Calculated properties

* amorphous Si2N2O with 1.7 NH2, 3.4 OH and 3.4 NH per nm², reaction NH2* + H2O2 → OOH* + NH3 (surface group's replacement), 1.18 nm² supercell: RPBE//r²SCAN+rVV10 (remark: not checked against measurements; its edge-sharing tetrahedra may be unusually reactive; one patch of a glass that a learned potential made) activation energy of the reverse step, largest rise from a minimum to a saddle 1.43 eV